Simulation summary

N12 run on PtLi₈O₆ (space group R3̄, no. 148), Mn(Li) (12-fold site), 12.5% Mn finished: total magnetic moment per cell = 4 μ_B, maximum atom-resolved spin moment = 3.370 μ_B
DFT-PBEsol run on CdK₄Cl₆ (space group R3̄c, no. 167), neutral Cd(K) (8-fold site), 44-atom cell finished: total magnetic moment per cell = 1 μ_B, maximum atom-resolved spin moment = 0.431 μ_B
BEEF-vdW run on AlCo₂Ge (space group Fm3̄m, no. 225), neutral Al(Co), 32-atom cell (remark: doubtful) finished: total magnetic moment per cell = 9.139 μ_B
SCAN run on ZnIn2SiO6 (space group R-3), Fe substituting for Si, 1 in 4 finished: total magnetic moment per cell = 2 μ_B, maximum atom-resolved spin moment = 1.705 μ_B